Simulation summary

transfer of one oxygen atom from CH₃C(O)CHC(CH₂)O* to the surface, leaving CH₃CCHC(CH₂)O*, on Co/Si-terminated CoSi(100) with Si preadsorbed at an areal density of 15.4 nm⁻², 1.17 nm² surface supercell
functional: rev-vdW-DF2
remark: this method missed its lab check on clean surfaces' barriers; the surface itself rearranges; an adsorbed state may be short-lived; the layer rearranges into a higher form than its reference, and a lower one may exist
activation barrier from the adsorbed reactant: 0.43 eV

RuO(g) + e⁻ → Ru⁻(g) + O(g)
functional: B2GP-PLYP-D3(BJ)//ωB97X-D3(BJ)
remark: not checked against measurements; an atom's spin-orbit lowering may be too small
thermochemical threshold energy at 0 K: 4.09 eV